Calculated properties

A C atom (in C6H19AlHfN3O2; bonded to 3 H and N; one of 6 alike) of the adsorbed product of the step Al-O-H* + Hf(NMe2)4 → Al-O-Hf(NMe2)3* + HNMe2 (earlier: AlMe3 monomer binds at O-H and loses Me as CH4, then H2O replaces the grafted group's Me with OH, releasing CH4 (twice)) on α-cristobalite SiO2(101) with 4.9 single silanols per nm² (coverage 0.61 per nm²) was studied in r2SCAN ΔSCF on r2SCAN+rVV10 geometries (remark: its lab check passed, but had no case like this; the product may have lower forms), where its C 1s core-electron binding energy (CEBE) from the adsorbate-free substrate's vacuum level on a scale anchored to one measured line equals 290.88 eV.